| crystal | symmetry | case | functional | result |
|---|---|---|---|---|
| rutile FeF₂ | P4₂/mnm, #136 | +2.25% shear strain between [110] and [001] | MACE-MPA-0 (machine-learned potential) | strain energy 0.568 meV atom⁻¹; τ_shear 0.627 GPa |
| SnSiO₄ | P2, #3 | -1.5% uniaxial strain along [100] | MACE-MPA-0 (machine-learned potential) | strain energy 0.703 meV atom⁻¹; uniaxial stress (tension positive) -1.011 GPa |
| ScHf₂TaO₈ | I4̄, #82 | +3% biaxial strain in the (001) plane | PET-OMat-S (machine-learned potential) | strain energy 26.08 meV atom⁻¹; mean in-plane stress (negative in compression) 11.70 GPa |
| KLaPdO3 | C2/m | +0.8% biaxial strain in the (010) plane | DFT (PBE) | strain energy 0.717 meV atom⁻¹; mean in-plane stress (negative in compression) 1.071 GPa |
| CuAu-ordered AlGaAs2 | P-4m2 | +1% uniaxial strain along [100], other dimensions held | r2SCAN meta-GGA | strain energy 1.006 meV atom⁻¹; uniaxial stress (tension positive) 1.403 GPa |
| NbTiSi₄ | C2/m, #12 | +1.5% biaxial strain in the (001) plane | PET-OMat-S (machine-learned potential) | strain energy 4.683 meV atom⁻¹; mean in-plane stress (negative in compression) 3.347 GPa |
| CsRbSc₂Se₄ | C2/m, #12 | -0.5% uniaxial strain along [001] | SevenNet-0 (machine-learned potential) | strain energy 0.111 meV atom⁻¹; uniaxial stress (tension positive) -0.242 GPa |
| SrIrCd₄ | Pmma, #51 | +3% biaxial strain in the (001) plane, other dimensions held | PET-MAD-S 1.6 (machine-learned potential) | strain energy 14.20 meV atom⁻¹; mean in-plane stress (negative in compression) 2.971 GPa |
| GeSi4 | R3m | +3.38% shear strain between [11-20] and [1-100] | PET-OMat-S (machine-learned potential) | strain energy 4.717 meV atom⁻¹; τ_shear 2.089 GPa |
| CdZnSn₂O₆ | R3, #146 | +3% biaxial strain in the (10-10) plane | MACE-MPA-0+D3(BJ) (machine-learned potential) | strain energy 12.33 meV atom⁻¹; mean in-plane stress (negative in compression) 4.701 GPa |
| WMoS₄ | - | isolated sheet, +3% uniaxial strain in its plane, at right angles to a shortest lattice vector, other dimensions held | DFT (PBEsol) | strain energy 10.61 meV atom⁻¹; σ2D (uniaxial, tensile positive) 4.004 N/m |
| SiO2 | P6222 | -0.5% biaxial strain in the (0001) plane | non-SCC DFTB (tight binding) | strain energy 0.279 meV atom⁻¹; mean in-plane stress (negative in compression) -0.688 GPa |
| SiGe | R3̄m, #166 | +1% biaxial strain in the (10-10) plane | Tersoff (force field) | strain energy 2.389 meV atom⁻¹; mean in-plane stress (negative in compression) 1.775 GPa |
| MgBi₂TiO₆ | R3, #146 | +0.8% biaxial strain in the (0001) plane | PET-OMat-S (machine-learned potential) | strain energy 1.425 meV atom⁻¹; mean in-plane stress (negative in compression) 2.180 GPa |
| MgZn₃O₄ | Pm, #6 | +3% shear strain between [100] and [001] | PET-MAD-S 1.6 (machine-learned potential) | strain energy 1.551 meV atom⁻¹; τ_shear 1.305 GPa |
| Cu₃In₂AlO₆ | C2/m, #12 | +1% biaxial strain in the (001) plane | DFT (PBEsol) | strain energy 2.040 meV atom⁻¹; mean in-plane stress (negative in compression) 2.626 GPa |